triclinic B₂Mg₂O₅ / DFT (r2SCAN) / highest polar longitudinal frequency: 1571 cm-1
C₇H₇CoNO₆ [C2/c] / r2SCAN+rVV10 / mean phonon frequency (N): 732 cm-1 / mean phonon frequency (H): 1705 cm-1 / mean phonon frequency (Co): 191 cm-1 / mean phonon frequency (C): 910 cm-1 / mean phonon frequency (O): 467 cm-1
Ca₂GePd₃ [R-3m] / DFT (r2SCAN) / resistivity at 300 K (a): 18 μΩ cm / resistivity at 300 K (c): 9.0 μΩ cm
FeO₃Sr₂ [Immm] / r2SCAN+U / mean phonon frequency (Sr): 146 cm-1 / mean phonon frequency (Fe): 224 cm-1 / mean phonon frequency (O): 340 cm-1
Cl₆K₂Mo [C2/m] / r2SCAN+U+rVV10 and HSE06 / strongest infrared line: 333 cm-1 / strongest infrared line's intensity: 363 km/mol / total infrared intensity: 1403 km/mol / highest polar longitudinal frequency: 370 cm-1
Au₂K₂S₄Sn [P-1] / r2SCAN+rVV10 and r2SCAN / mean longitudinal polar phonon: 17 meV
O₄TiV [Cm] / r2SCAN+U / rms displacement at 298 K (O, a): 0.077 Å / rms displacement at 298 K (O, b): 0.085 Å / rms displacement at 298 K (O, c): 0.084 Å
AlP₃Si [Pnma], conduction-band electrons / HSE06 + SOC / Seebeck coefficient at 900 K (doping 1e+18 per cm³): -472 μV/K / Seebeck coefficient at 900 K (doping 1e+19 per cm³): -352 μV/K / Seebeck coefficient at 900 K (doping 1e+20 per cm³): -170 μV/K
Cd₂OSe [I-42d], for T = 300 K / DFT (r2SCAN) / cubic forces at classical thermal displacements percent of harmonic: 26 / four phonon percent of heat carrying phonons scattering: 19 / tunnelling percent of conductivity: 4
InMgTm [P-62m] / DFT (r2SCAN) / highest phonon energy: 37 meV
Ba2MgSi2O7 [P-421m] / DFT (r2SCAN) (remark: signs depend on the cell's orientation) / Pockels coefficient (r41): 0.35 pm/V / Pockels coefficient (r63): 0.23 pm/V
F₆K₃NO₃Si [P6₃/mmc] / DFT (r2SCAN) / mean phonon frequency (K): 120 cm-1 / mean phonon frequency (Si): 569 cm-1 / mean phonon frequency (N): 938 cm-1 / mean phonon frequency (O): 469 cm-1 / mean phonon frequency (F): 341 cm-1